crystal; symmetry; case; functional; remark; E_surf [J m⁻²]
AlHg2AgSe4; #121; (001) surface; r²SCAN+rVV10; -; 0.25
Pd2SeI2; #141; (114) surface; r²SCAN+rVV10; perhaps lowered by a distortion; 0.49
Al2Co3Fe; #123; (102) surface; r2SCAN meta-GGA; -; 2.59
Ca2Ba3Si2N6; #15; (11-2) surface; r2SCAN meta-GGA; -; 0.88
ordered Hf0.5Zr0.5O2; #4; (102) surface; r2SCAN meta-GGA; -; 1.50
InCs4I5; #75; (111) surface; r²SCAN+rVV10; -; 0.23
Hf5Ga2N3; #166; (01-12) surface; r2SCAN meta-GGA; -; 1.69
GaMg2; #190; (10-12) surface; r2SCAN meta-GGA; -; 0.78